Simulation summary

compound	space group	theory	remark	alloy formation enthalpy from the P4/nmm parent compounds TaPd and VPd [meV atom⁻¹]
Pd4 Ta3 V1	I4mm, No. 107	LDA	doubtful: it includes the strain energy of another functional's geometry	19.25